Calculated properties

Calculations on a neutral As atom on Ge's site in clean Ge(111)-(2×2) adatom reconstruction (1.66 nm² cell) with RPBE//r²SCAN+rVV10 (remark: r2SCAN+rVV10 missed its lab check) yield a segregation energy from the sixth atomic layer to an adatom's place (negative if favourable) of -0.34 eV, a segregation energy from the sixth atomic layer to the top atomic layer (a threefold site) (negative if favourable) of -0.87 eV, a segregation energy from the sixth atomic layer to the second atomic layer (negative if favourable) of -0.55 eV and a segregation energy from the sixth atomic layer to the third atomic layer (negative if favourable) of -0.21 eV.
With HSE06-D3(BJ)//r²SCAN+rVV10, we obtain for a neutral Si atom on Ge's site in clean Ge(111)-(2×2) adatom reconstruction (1.66 nm² cell) (remark: r2SCAN+rVV10 missed its lab check) a segregation energy from the sixth atomic layer to an adatom's place (negative if favourable) of 0.40 eV, a segregation energy from the sixth atomic layer to the top atomic layer (a site that bears an adatom) (negative if favourable) of 0.17 eV, a segregation energy from the sixth atomic layer to the top atomic layer (a threefold site) (negative if favourable) of 0.34 eV, a segregation energy from the sixth atomic layer to the second atomic layer (negative if favourable) of -0.03 eV and a segregation energy from the sixth atomic layer to the third atomic layer (negative if favourable) of -0.01 eV.
Calculations on a neutral C atom on N's site in H-covered GaN(0001)-2×2 with N adatoms (1.05 nm² cell) with rev-vdW-DF2//r²SCAN+rVV10 (remark: r2SCAN+rVV10 missed its lab check; includes a rearrangement of the surface; the polar slab has an unscreened field) yield a segregation energy from the sixth atomic layer to an adatom's place (negative if favourable) of -0.61 eV.
With rev-vdW-DF2//r²SCAN+rVV10, we obtain for a neutral B atom on Ga's site in clean GaN(000-1)-2×2 with Ga adatoms (1.05 nm² cell) (remark: r2SCAN+rVV10 missed its lab check) a segregation energy from the sixth atomic layer to an adatom's place (negative if favourable) of -0.30 eV, a segregation energy from the sixth atomic layer to the second atomic layer (negative if favourable) of -0.75 eV and a segregation energy from the sixth atomic layer to the fourth atomic layer (negative if favourable) of -0.23 eV.